First-principles data

clean (-111) face of HfO<sub>2</sub> in the monoclinic phase, Cl atom (bonded to Ta; Cl-Ta 2.31 Å; one of 2 alike) of intact adsorbed TaCl5, coverage 0.76 per nm² | r2SCAN ΔSCF on r2SCAN+rVV10 geometries (remark: not checked against measurements) | Cl 2p3/2 binding energy shift with respect to the mean Cl bonded to Ta in the free TaCl<sub>5</sub> molecule (5 atoms): -1.75 eV | ΔE<sub>IS</sub>(Cl 2p3/2) relative to Cl bonded to Ta in gaseous TaCl<sub>5</sub>, averaged over 5 such Cl atoms: -0.68 eV | final-state component of the Cl 2p3/2 core-level shift (CLS) vs. Cl bonded to Ta in gas-phase TaCl<sub>5</sub>, mean of 5 such atoms: -1.07 eV